Within HSE, Zn2SnSiN4 [Pmn21] is found to have a formation energy per atom of -0.41 eV/atom.

Mg2HgSe3 [Cc] was studied in MS0 (remark: doubtful: it includes the strain energy of another functional's geometry), where its formation energy per atom equals -1.00 eV/atom.

Within MS-PBEl, Sc5Sb4Bi [Immm] (remark: doubtful: it includes the strain energy of another functional's geometry) is found to have a formation energy per atom of -0.93 eV/atom.

Within rev-vdW-DF2, Ag4BiSb3O4S4 [I4mm] is found to have a formation energy per atom of -0.71 eV/atom.

Ag7Zn2Ga2 [Imm2] was studied in r²SCAN, where its formation energy per atom equals 0.02 eV/atom.

A sheet of PdV2Te6 [C2/m] (1 layer) was studied in r²SCAN+D3(BJ), where its formation energy per atom equals -0.27 eV/atom.

Within r²SCAN, MgY2HfO6 [P21/c] is found to have a formation energy per atom of -3.66 eV/atom.

VPt8 [I4/mmm] was studied in r²SCAN, where its formation energy per atom equals -0.30 eV/atom.

Within HSE, Ir4Rh6NiPt3 [P1] is found to have a formation energy per atom of 0.02 eV/atom.

Cs2Fe4SbP3 [Amm2] was studied in PET-OMat-S (machine-learned potential), where its formation energy per atom equals -0.36 eV/atom.

Within HSE06+D3(BJ), a 2D slab of Ta2MoS5Se [Cm] (1 layer) (remark: doubtful: it includes the strain energy of another functional's geometry) is found to have a formation energy per atom of -0.97 eV/atom.

Within PET-OMAD-S (machine-learned potential), Y5N [R-3m] is found to have a formation energy per atom of -0.59 eV/atom.

TiVMo2N4 [P-6m2] was studied in r²SCAN+SOC, where its formation energy per atom equals -1.00 eV/atom.

Within GGA-PBEsol, PdPt2Ge4 [P2/m] is found to have a formation energy per atom of -0.39 eV/atom.

La2AgP2O [C2/m] was studied in r²SCAN, where its formation energy per atom equals -1.88 eV/atom.

Rh5Co [P-3m1] was studied in PET-OMat-S (machine-learned potential), where its formation energy per atom equals 0.03 eV/atom.

Mo3Al2C [P4132] was studied in WC (remark: doubtful: it includes the strain energy of another functional's geometry), where its formation energy per atom equals -0.21 eV/atom.

CaNiAgGe [P4/nmm] was studied in HSE (remark: doubtful: it includes the strain energy of another functional's geometry), where its formation energy per atom equals -0.32 eV/atom.

La2Zn6SiGe [Amm2] was studied in r²SCAN, where its formation energy per atom equals -0.52 eV/atom.

Ta4W5 [I4/mmm] was studied in HSE (remark: doubtful: it includes the strain energy of another functional's geometry), where its formation energy per atom equals -0.07 eV/atom.

ZrTi5Ge3 [Amm2] was studied in r²SCAN, where its formation energy per atom equals -0.63 eV/atom.

SrZnGa2 [Cmcm] was studied in GGA-PBEsol, where its formation energy per atom equals -0.35 eV/atom.

Ga4SeSTe4 [Cm] was studied in HSE, where its formation energy per atom equals -0.51 eV/atom.

A 2D slab of HfTaTi2Se8 [C2/m] (1 layer) was studied in LDA (remark: doubtful: it includes the strain energy of another functional's geometry), where its formation energy per atom equals -1.05 eV/atom.